r²SCAN on r²SCAN+rVV10 geometries run on substrate-free ZrO2 film 4 cation layers thick, cut parallel to the (110) plane of the tetragonal P42/nmc crystal, indexed on a 3.6 × 3.6 × 5.2 Å cell, in-plane lattice relaxed, with areas as cut, bare, held to its symmetry (remark: not checked against measurements; keeps its phase only while its symmetry is held) finished: surface formation energy (mean of both faces) = 2.04 J m⁻², excess energy over the monoclinic bulk crystal (space group P21/c) = 921.0 meV per cation, size of the vacuum-level shift from one face to the other = 0.00 eV
LDA on r²SCAN+rVV10 geometries run on vacuum-separated HfO2 (101) slab containing 8 cation planes and constructed from the non-centrosymmetric orthorhombic structure (space group Pca2_1), polar axis c, with 1 × (F⁻ added on the positive face and H⁺ added on the negative face) per 36 Å² cell (remark: not checked against measurements) finished: surface formation energy (mean of both faces, relative to the crystal and free HF at 0 K) = 1.34 J m⁻², E_rel w.r.t. monoclinic P21/c bulk and HF(g) at 0 K = 428.1 meV per cation, bulk energy of the parent phase with respect to monoclinic P21/c bulk = 48.6 meV per cation, ΔE_rxn per pair of charges added to the faces (clean-slab reference, HF consumed, exothermic if negative) = -3.951 eV